## bare rutile SnO2(110), C atom (in C5H7O2; bonded to 3 H and C; one of 2 alike) of reacted acetylacetone (enol) (split into C5H7O2 (on Sn) and H (on O)), coverage 0.78 per nm²
PBEsol ΔSCF on r2SCAN+rVV10 geometries results
remark: not checked against measurements; other products may be lower
C 1s chemical shift relative to C bonded to 3 H and C in gas-phase Hacac, mean of 2 such atoms: -0.36 eV